Compound & Space group & System & Theory & Remark & Result \\
\hline
lithium metaniobate & R3c & LiNbO3-type structure, in biaxial tension in (11-20), equal strains in the plane, free along its normal & DFT-r2SCAN & not checked against measurements; in r2SCAN an instability sets in before the peak & ideal biaxial strength (first peak of the true stress) 13.5 GPa; engineering biaxial strain at the peak stress 13.3 %; ratio of the ideal strength to the biaxial modulus 0.053 \\
indium monoarsenide & F4̄3m & in biaxial tension in (110), equal strains in the plane, free along its normal & HSE06 on r2SCAN geometries & not checked against measurements & ideal biaxial strength (estimated at r2SCAN's peak strain) 10.1 GPa \\